{"compound": "aqueous cleavage of the In-O bond of [In(OH)3-OSi(OH)3]⁻ (a cluster model of a silicate of In) by HF with H3O⁺", "system": "extra explicit H2O: 3, etchant: 1 mol/L, preassociated, pathway: metal binds incoming ligand first", "method": "ωB97M-V/SMD//B3LYP-D4", "remark": "this method missed its lab check; includes the metal's uptake of water; the metal may hold too few waters; forms with a further bridge, which can be much lower, were left out", "electronic energy of the post-reaction complex with respect to the separated reactants [kJ/mol]": -170.7}